TbNbO4 (terbium niobate) in C2/c, no. 15 by PBEsol, Reuss's bound at 300 K => B_R (300 K, PBEsol) 145.4 GPa
Rb2BaAu3Sb3 in P63/mcm, no. 193 by r²SCAN+rVV10 => net spin moment 0.0 Bohr magnetons per atom
LaSnI5 in Cmcm, no. 63 by DD-r²SCANH with spin-orbit coupling => calculated bandgap energy 1.6 eV
Zr5RuSn2 in I4/mcm, no. 140 by r²SCAN+rVV10 => enthalpy of formation -0.5 eV per atom
LiMg2In3 in Pmma by r²SCAN, from the optical spectrum => intraband plasma frequency 6.69 eV
chalcopyrite magnesium silicon arsenide in I-42d, no. 122 by an optimally tuned hybrid (PBE-based, with a spin-orbit correction) => calculated smallest vertical gap minus fundamental gap at the optimally tuned hybrid level 0.00 eV
InSbTe3 in R3m, no. 160 by r²SCAN+rVV10 => cell volume per atom 32 Å3/atom
Ba2CaWO6 (barium calcium tungstate) in Fm-3m, no. 225 by DFT-HSE06 => net spin moment 0.0 Bohr magnetons per atom
hexagonal sodium antimonide in P63/mmc, no. 194 by r²SCAN+rVV10 => density 2.75 g/cm^3, energy above the lowest-energy combination of other phases -84 meV atom⁻¹, energy of cohesion 2.11 eV per atom; vs experimental value: density = 2.67 g/cm³ (hexagonal, calculated from crystal structure)
Zn2Te3O8 in C2/c, no. 15 by DFT-HSE06 => ion-clamped dielectric constant 3.71, min ω_opt(Γ) 44 cm^-1, top of the phonon spectrum at Γ with the LO–TO correction applied 793 cm^-1
PtSnSe in Pca21, no. 29 by DFT-HSE06 => calculated bandgap energy 0.6 eV
LiHfS2 in R-3m by r²SCAN+rVV10, from the optical spectrum => intraband plasma frequency 4.61 eV